Simulation summary

r2SCAN ΔSCF on r2SCAN+rVV10 geometries gives a surface Pd atom (bonded to 9 Pd; level with the surface's top heavy atom; one of 16 alike) of pristine Pd(111) an EB(Pd 3d5/2) (EF = 0, calibrated to one experimental line) of 334.83 eV, a XPS chemical shift of Pd 3d5/2 from the substrate component of -0.26 eV, an initial-state term of ΔEB(Pd 3d5/2) relative to the substrate line of -0.41 eV and a Pd 3d5/2 final-state shift vs. the substrate line of 0.15 eV.

LC-ωPBE-D3(BJ)/SMD//B3LYP-D4 gives the aqueous cleavage of the Si-O bond of Si(OSiH3)3-OH (a cluster model of SiO2) by H3PO4 (3 further explicit waters, etchant at 1 mol/L, an alternative to the lowest path found, associative path) (remark: this method missed its lab check) a Gibbs free energy barrier at 25 °C (largest rise from the reactants or any preceding minimum) of 72.1 kJ/mol.

scalar-relativistic LDA gives a two-atom system of uncharged Si and Ar in free space (lowest potential curve found, separated-atom asymptote set to zero) (remark: not checked against measurements) a pair potential V(r) at r = 1 Å of 77.57 eV, a pair potential V(r) at r = 1.1 Å of 51.38 eV, a pair potential V(r) at r = 1.2 Å of 33.53 eV, a pair potential V(r) at r = 1.3 Å of 21.75 eV, a pair potential V(r) at r = 1.4 Å of 14.09 eV and a pair potential V(r) at r = 1.5 Å of 9.125 eV.

RPBE//rev-vdW-DF2 predicts that the reaction SiCl* + H* → HCl* + Si* on Si-terminated tetragonal MoSi2(112) precovered with 14.5 O per nm² (in-plane cell area 1.24 nm²) (remark: the layer has a lower arrangement that the search missed; the barrier may be too high, as the path starts above the reactants' lowest state; the surface itself rearranges; the layer rearranges into a higher form than its reference, and a lower one may exist; may include a further rebuilding of the surface) has a change in apparent activation energy relative to the clean surface, both measured from the gas phase of 3.22 eV.

r2SCAN+rVV10 predicts that a bilayer of α-In2Se3-type Ga2Se3 (fourfold side up) on α-In2Se3-type Ga2Se3 (fourfold side down) in AbBcA AcBbA stacking (site letters run upward through the stack, cations lowercase and anions uppercase) (remark: not checked against measurements) has an E_tot − E_tot(AbBcA BaCcB stacking) of 79.56 meV per unit cell and a van der Waals gap (distance between facing atomic planes) of 3.921 Å.

r2SCAN (VASP) gives Sb_P at the (111) intrinsic stacking fault in AlP (aluminum phosphide) [F-43m] (net charge 0 e) a Bader charge of Sb at the site nearest the fault plane of -1.8 e, a minimum Sb–Al separation for the site nearest the fault plane of 2.579 Å, a Sb off-site displacement (site nearest the fault plane) of 0.01 Å, a QTAIM charge of Sb at a site remote from the fault of -1.8 e, a distance from Sb to its nearest Al neighbor in the bulk-like region far from the fault of 2.574 Å and an off-center displacement of Sb far from the fault of 0.00 Å.

B2GP-PLYP-D3(BJ)//ωB97X-D3(BJ) gives the gas-phase dissociative ionization e⁻ + GeH3(tBu) → GeH2(tBu)⁺ + H + 2 e⁻ (remark: not checked against measurements) a thermochemical reaction threshold ΔE(0 K) of 10.49 eV.

PBEsol on r2SCAN+rVV10 geometries gives a freestanding (11-20)-oriented film of wurtzite GaN (P63mc, 10 cation layers thick) (after adsorption of 1 H2O per 29 Å² on each of the two surfaces) (remark: the same calculation in r2SCAN+rVV10 missed its lab check) a γ_surf (mean of both faces, relative to the crystal and free H2O at 0 K) of 0.74 J m⁻² and a ΔE_ads per H2O vs. the bare slab (exothermic if negative) of -2.006 eV.

r2SCAN + harmonic transition-state theory gives a threefold-coordinated C atom (Si_3≡C•) near the interface of SiO2 on polar 4H-SiC faces (0.8 Å into the 4H-SiC from interface 2, the C face, (000-1), of 4H-SiC against SiO2, total charge 0, reaction: C• + H2 → C-H + H) (remark: one path at one site in one model; the products have a lower arrangement; only H's modes are counted; no tunnelling; the same calculation in HSE06 missed its lab check) a hydrogen/deuterium rate ratio of the back reaction at 125 °C of 2.1 and a hydrogen/deuterium rate ratio of the back reaction at 400 °C of 1.7.

HSE06 on r2SCAN geometries predicts that an In atom (bonded to 6 O at 2.13 to 2.35 Å) in amorphous In-Ga-Zn oxide (In:Ga:Zn = 2:2:1) (defect-free, quenched sample 3) (remark: such values missed their lab check, which had only other elements; a learned potential made the glass) has an indium-115 quadrupolar coupling C_Q of 143 MHz.

HSE06 ΔSCF on r2SCAN+rVV10 geometries predicts that an N atom (in C4H13N2Zr; bonded to 2 C and Zr; one of 2 alike) of the adsorbed product of the step O-Zr(NMe2)3* → O-ZrH(NMe2)2* + MeN=CH2 (earlier: Zr(NMe2)4 binds at O-H and loses NMe2 as HNMe2) on α-cristobalite SiO2(101) surface with 4.9 single silanol groups per nm² (adsorbed at an areal density of 0.61/nm²) (remark: not checked against measurements; the product may have lower forms) has a ΔBE(N 1s) relative to N bound to 2 C and Zr in Zr(NMe2)4(g) of 0.16 eV.

PW6B95-D3(BJ) on a saddle from the learned potential OrbMol-v2 predicts that the gas-phase silylation Pt(MeCp)(CH3)3 + SiH4 → Pt(MeCp)(SiH3)(CH3)2 + CH4 (remark: not checked against measurements; DFT didn't confirm this saddle) has a singlet TS electronic energy with respect to the isolated reactants of 130.1 kJ/mol.

LAK on r2SCAN geometries gives an O atom (bonded to 2 In and 1 Ga; 2.83 Å from the defect) at an O vacancy holding one H (charge -1; as H on metal; the missing O was bonded to 3 In; nearest metals In at 2.1 Å, In at 2.2 Å, In at 2.3 Å, In at 2.6 Å and In at 3.6 Å) in a-InGaZnO (In:Ga:Zn = 10:1:1) (remark: such values missed their lab check; a learned potential made the glass; it may ionize in a larger cell; metals trap two of the electrons, and in HSE06 such forms are almost never as stable as charge +1) a ¹⁷O quadrupole coupling constant (C_Q) of 5.23 MHz.

r2SCAN+rVV10 predicts that brookite-type TiO2 in which tellurium replaces 1 of the titanium atoms in 16 formula units (P1, zero stress) (remark: not checked against measurements; the brookite cell's phonons weren't tested) has a smallest lattice constant of 5.189 Å, a length of the intermediate cell axis of 5.457 Å, a max(a, b, c) of 9.225 Å, a formula unit volume Vfu of 32.65 Å³ and a maximum ionic displacement relative to the ideal sites of 0.43 Å.

ωB97M-V//ωB97X-D3(BJ) gives the process HfOI(g) + e⁻ → HfI(g) + O⁺(g) + 2e⁻ (remark: not checked against measurements) a thermochemical reaction threshold ΔE(0 K) of 21.26 eV.

r2SCAN+rVV10 gives a free-standing (110) film of 8 cation layers cut from cubic (fluorite, Fm-3m) CeO2 (with 6 H2O taken up on each face per 42 Å² cell) (remark: not checked against measurements) an interlayer spacing between cation layers 1 and 2 (numbered from the surface, averaged over both faces) of 1.972 Å, an interlayer spacing between cation layers 2 and 3 (numbered from the surface, averaged over both faces) of 1.891 Å, an interlayer spacing between cation layers 3 and 4 (numbered from the surface, averaged over both faces) of 1.935 Å and an interlayer spacing between cation layers 4 and 5 (numbered from the surface, averaged over both faces) of 1.908 Å.